First-principles data

According to r²SCAN+rVV10, ZnAu2(CN)8·8H2O [P-1] has an electron effective mass m* of 3.10 mₑ.
According to r²SCAN+rVV10, Ca3Bi2 [P-3m1, trigonal] has an electron effective mass m* of 0.64 mₑ.
At the r2SCAN level, LiGdNiGe [F-43m, cubic] shows an electron effective mass m* of 0.67 mₑ.
At the HSE06+SOC level, Cu9SbAs2S12 [I-42m, tetragonal] shows an electron effective mass m* of 0.52 mₑ.
According to r²SCAN+U, Fe6OF11 [Amm2, orthorhombic] has an electron effective mass m* of 46.00 mₑ.
According to r²SCAN+U, BiNiPuO6 [P-31c, trigonal] has an electron effective mass m* of 3.20 mₑ.
According to r²SCAN+U, LaMnFeO5 [Pbam] has an electron effective mass m* of 3.20 mₑ.
At the r2SCAN level, MgGaAlO4 [P4122, tetragonal] shows an electron effective mass m* of 0.36 mₑ.
According to r2SCAN, byströmite (MgSb2O6) has an electron effective mass m* of 0.31 mₑ.
At the r²SCAN+U level, MnAl2O4 [Imma, orthorhombic] shows an electron effective mass m* of 0.38 mₑ.
According to r2SCAN, Gd(SH)S [P21/m, monoclinic] has an electron effective mass m* of 1.50 mₑ.
At the r²SCAN+rVV10 level, C15H10N2O2S [Cc, monoclinic] shows an electron effective mass m* of 23.00 mₑ.
At the r2SCAN level, Na3BP2 [P21/c, monoclinic] shows an electron effective mass m* of 1.20 mₑ.
At the r²SCAN+rVV10 level, RbAuZrS3 [P21/m, monoclinic] shows an electron effective mass m* of 1.10 mₑ.
At the r2SCAN level, HgGaPaO5 [C2/c, monoclinic] shows an electron effective mass m* of 0.96 mₑ.
At the r2SCAN level, BaAgScSe2S [Cmcm] shows an electron effective mass m* of 0.84 mₑ.
According to r2SCAN, Na2MgCuH5 [Cmc21] has an electron effective mass m* of 1.60 mₑ.
At the r²SCAN+U level, Sr2V3O8(OH) [P21/m, monoclinic] shows an electron effective mass m* of 16.00 mₑ.
According to r²SCAN+rVV10, Cs2PuI6 [Fm-3m, cubic] has an electron effective mass m* of 3.90 mₑ.
At the r²SCAN+U+rVV10 level, TiV2Cl6 [C2/m, monoclinic] shows an electron effective mass m* of 34.00 mₑ.
According to r2SCAN, CaCuNpSe3 [Cmcm] has an electron effective mass m* of 0.66 mₑ.
According to r2SCAN, Rb2Al2P2O [C2/m, monoclinic] has an electron effective mass m* of 0.41 mₑ.
At the r2SCAN level, SrAl2TeO6 [C2/c] shows an electron effective mass m* of 2.70 mₑ.
At the r²SCAN+U+rVV10 level, MnV2Br6 [C2/m, monoclinic] shows an electron effective mass m* of 2.00 mₑ.
At the r²SCAN+U level, FrMnF3 [Pm-3m, cubic] shows an electron effective mass m* of 0.40 mₑ.
According to r2SCAN, YCrPaO6 [P312] has an electron effective mass m* of 3.10 mₑ.
At the r²SCAN+U level, V3O3(PO4) [R3m, rhombohedral] shows an electron effective mass m* of 4.30 mₑ.
According to r²SCAN+rVV10, Mg3GeTe4 [I-42m] has an electron effective mass m* of 0.50 mₑ.
According to r²SCAN+rVV10, TbErI6 [C2] has an electron effective mass m* of 0.79 mₑ.
According to r2SCAN, KNaCmF6 [P-3] has an electron effective mass m* of 9.60 mₑ.
According to r2SCAN, Ag2MgSiS4 [I-4, tetragonal] has an electron effective mass m* of 0.26 mₑ.
According to r2SCAN, BaAuF6 [P-1, triclinic] has an electron effective mass m* of 26.00 mₑ.